compound	system	method	remark	result
breaking of the zirconium-oxygen (Zr-O) bond of the ZrO2 model cluster Zr(OH)3-OZr(OH)3 by ethanedioic acid in water	1 M etchant, 3 more waters treated explicitly, bond from the metal to the incoming group forms first	LC-ωPBE-D3(BJ)/SMD//B3LYP-D4	this method missed its lab check; the change with temperature is unreliable; the metal has fewer neighbors than in many solids, so may react far more easily than its film; the metal may hold too few waters; ωB97M-V's barriers on metals are below measured ones; forms with a further bridge, which can be much lower, were left out	log10 of the Eyring rate per bond in s⁻¹ (80 °C, 1 mol/L of etchant) 5.2
non-crystalline Ga-Zn oxide of metal composition Ga:Zn = 2:1	O atom (bonded to 3 Ga; 2.62 Å from the defect) at an O vacancy (charge +2; the missing O was bonded to 3 Ga; nearest metals Ga at 2.3 Å, Ga at 2.4 Å, Ga at 2.7 Å, Zn at 2.9 Å and Ga at 3.1 Å)	HSE06 on r2SCAN geometries	such values missed their lab check; a learned potential made the glass; includes a lasting rearrangement of the glass	quadrupole coupling C_Q of ¹⁷O 6.65 MHz
SiH3(NMe2) adsorbed on Ge(110), with one H on each top Ge atom	non-dissociative adsorption, θ = 0.74 nm⁻²	r2SCAN+rVV10	-	deformation energy of the surface 0.00 eV; deformation energy of the adsorbate 0.01 eV; interaction energy of the deformed adsorbate and surface -0.36 eV; nonlocal dispersion term of the adsorption energy -0.24 eV
the reaction MoO2(acac)2* → MoO2(acac)* + acac* on Mo(110) precovered with 9.1 O per nm²	1.75 nm² cell, acac: acetylacetonate	rev-vdW-DF2	this method missed its lab check on clean surfaces' barriers; the barrier may be too high, as the path starts above the reactants' lowest state; DFT didn't follow the whole path	activation barrier from the adsorbed reactant 1.17 eV; energy of the transition state relative to the gas-phase reactant -3.94 eV; energy of the transition state less that on the clean surface, both relative to the gas 2.02 eV
bilayer of BiTeI (Te-Bi-I from the bottom) in AbC BcA stacking	anion positions in capital letters, lowest atomic plane first	HSE06-D3(BJ) on r2SCAN+rVV10 geometries	not checked against measurements	electrostatic potential step (vacuum above minus below) -905.7 mV
OH/H-terminated GaAs(110) (one OH on each surface Ga, one H on each surface As)	band of the Ga-O stretch of OH bonded to Ga (5 modes per cell) at the reacting site before the step O-H* + MoO2Cl2 → O-MoO2Cl* + HCl, 1.4 nm² per periodic cell	rev-vdW-DF2	not checked against measurements	infrared intensity (per cell, field normal to the surface) 75 km/mol
In-Ga-Zn oxide (amorphous, 3:1:1 metal atomic ratio)	O atom (bonded to 4 In at 2.13 to 2.29 Å), non-defective cell, melt-quench realization 6	HSE06 on r2SCAN geometries	such values missed their lab check; a learned potential made the glass	quadrupole coupling C_Q of ¹⁷O -3.38 MHz
bare (110)-oriented tantalum surface	surface Ta atom (bonded to 10 Ta, and to 2 C and Pt of the adsorbate; 0.1 Å above the adsorbate-free surface's top heavy atom; one of 2 alike) beside reacted Pt(MeCp)Me3 (split into C8H13Pt (on Ta) and CH3 (on Ta)), θ = 0.81 nm⁻²	r2SCAN+rVV10	other products may be lower	shortest bond length Ta-Ta 2.83 Å; longest bond length Ta-Ta 3.39 Å; shortest bond length Ta-C (to the adsorbate) 2.48 Å; longest bond length Ta-C (to the adsorbate) 2.83 Å; bond length Ta-Pt (to the adsorbate) 2.71 Å